DFT results

CaPb₂Ta₂ (P4/nmm) by revPBE => electronic density of states near the Fermi level (within about 0.2 eV) 1.369 states/eV per atom
Sc2InGaO6 (R3) by PBE => shear modulus (VRH average) 71.55 GPa, modulus of elasticity (Hill average) 188.0 GPa, stiffness matrix element C11 292.8 GPa, stiffness matrix element C12 141.3 GPa, stiffness matrix element C13 106.4 GPa
B3 AlAs, [001]–[110] shear strain: +4.5% by mBJ => hole effective mass (harmonic mean over directions) 0.306 m₀
SiNiGe (P63/mmc) by PBEsol => electronic density of states near the Fermi level (within about 0.2 eV) 0.776 states/eV per atom
8H-CSi (P6₃mc), biaxial ε∥ = +3%, (101̄0) plane by PBEsol => average electron effective mass 0.38 m₀ [observed: unstrained CSi (alpha, wurtzite, P63mc): electron mass 0.6 m_e (300 K)]
Nb₂P₃Ta (Fdd2) by PBEsol => volume 16 Å^3/atom
Li2TaNbS6 (R3), +2% biaxial strain in the (0001) plane by PBE => E_strain 4.453 meV per atom, average of the two in-plane principal stresses (tension taken as positive) 1.791 GPa
Cu2SSe (P3m1), -0.75% biaxial strain in the (0001) plane by PBEsol => (0001) out-of-plane strain 0.452 %
MgZnO2 (Cm), Cm order with 44% unlike pairs by PBEsol => volume 12 Å^3/atom
Pd₃Rb₂Se₄ (Fddd), uniaxial strain ∥ [010]: +1% by HSE06 => calculated smallest valence-to-conduction band gap at the same k-point 1.871 eV
GaSbSe₂Te (R3m) by PBE+D3(BJ) => lowest zone-centre optic mode frequency (negative when imaginary) 39.58 1/cm
ordered PbS₀.₅Se₀.₅ (C2/c) by LDA (remark: doubtful: the gap is so narrow that the bands may be inverted) => hole effective mass (harmonic mean over directions) 0.091 m₀
GaN₈Sc₆Y (Pm) by LDA => ⟨dNN⟩ (Ga site, 6-fold coordination) 2.233 Å
wurtzite BP, biaxial ε∥ = +0.5%, (0001) plane by LDA => lowest zone-centre optic mode frequency (negative when imaginary) 217.3 1/cm
double perovskite Ba₂CoMoO₆ by r2SCAN => net magnetic moment μ 0.3 Bohr magnetons per atom
ordered Cs₀.₅Li₀.₅PbCl₃ (P4/mmm), at 3 GPa by HSE06@PBE => calculated band gap 2.8 eV
Al₂LaO₆Y (I4̄2m), at 1.5 GPa by PBEsol => volume 10 Å^3/atom
vacancy-ordered double perovskite Rb2TeCl6 (Fm-3m), -2.4% biaxial strain in the (001) plane by PBE0@PBE => calculated smallest valence-to-conduction band gap at the same k-point 4.312 eV
Al₃AsGa₃P₅ (P3m1) by GFN1-xTB (tight binding) => volume 22 Å^3/atom
NbO₄W (I4̄m2) by PBEsol => electronic density of states near the Fermi level (within about 0.2 eV) 0.245 states/eV per atom
ordered Sn₂.₅Ge₀.₅C₂ (R3m) by rev-vdW-DF2 => enthalpy of formation 0.8 eV per atom
CdGaOs₂Zn₄ (R3̄m) by PET-OMAD-S (machine-learned potential) => stiffness matrix element C11 233.2 GPa, stiffness matrix element C12 132.0 GPa, stiffness matrix element C13 96.34 GPa, stiffness matrix element C33 269.6 GPa, stiffness matrix element C44 -14.72 GPa
Li (Fm3̄m), biaxial ε∥ = +2%, (111) plane by PW91 => calculated band gap 0.0 eV [observed: unstrained Li (phase not stated): band gap 0 eV (a metal, no gap)]
CsK₂Mn₂O₄ (Fddd) by r2SCAN => maximum spin magnetic moment on a single atom 4.150 μ_B